* AlGa2ScN4 (P3m1, No. 156), +3.6% biaxial strain in the (0001) plane: DFT (LDA) conduction-band effective mass 0.21 m_0
* TiZr2HfO8 (I-4, No. 82), +1% uniaxial strain along [001]: revTPSS conduction-band effective mass 2.77 m_0
* HgCd7Se8 (Cm, No. 8): DFT-PBEsol conduction-band effective mass 0.04 m_0
* SrAl2HfO6 (I-42m), on the lattice of BaAl2HfO6: mBJ conduction-band effective mass 1.25 m_0
* GaIn2P3 (Imm2, No. 44), +0.8% uniaxial strain along [010]: PBEsol+D3 conduction-band effective mass 0.07 m_0
* Cs5Cl3Br2 (Cmmm, No. 65): DFT-PBE conduction-band effective mass 0.33 m_0
* Ta2BaLi2O7 (I4/mmm, No. 139), +1.5% uniaxial strain along [110]: DFT-r2SCAN conduction-band effective mass 0.45 m_0
* Zr2S3Se, freestanding sheet, +0.8% biaxial strain in its plane: DFT-PBEsol (remark: doubtful) conduction-band effective mass 1.35 m_0
* α-quartz SiO2 (P3121), -2.4% biaxial strain in the (0001) plane: PW91 conduction-band effective mass 0.62 m_0; vs experiment: SiO2 (amorphous): electron mass 0.5 m_e (film, tunnelling effective mass, thermally grown thin oxide, Fowler-Nordheim tunnelling)
* Ga5P2AsSb2 (Cm), -1.5% uniaxial strain along [001]: DFT-PBEsol conduction-band effective mass 0.16 m_0
* Zn3Mg2S4Se (R3m, No. 160), +1.5% biaxial strain in the (0001) plane: DFT-PBEsol conduction-band effective mass 0.17 m_0
* zinc-blende ZnS (F-43m), +1.6% biaxial strain in the (001) plane: DFT-PBE conduction-band effective mass 0.18 m_0; vs experiment: unstrained ZnS (zincblende, F-43m): electron mass 0.34 m_e (average mass at zone centre)
* Al3In2Y3N8 (Cm, No. 8): DFT-PBEsol conduction-band effective mass 0.47 m_0
* Mo4Te3S5 (Cm), -0.5% biaxial strain in the (100) plane: GLLB-SC conduction-band effective mass 0.58 m_0
* defect chalcopyrite Ga2ZnS4: SCAN conduction-band effective mass 0.25 m_0
* Al3Sc4N7 (R-3m, No. 166), -4.5% biaxial strain in the (0001) plane: DFT-r2SCAN conduction-band effective mass 0.36 m_0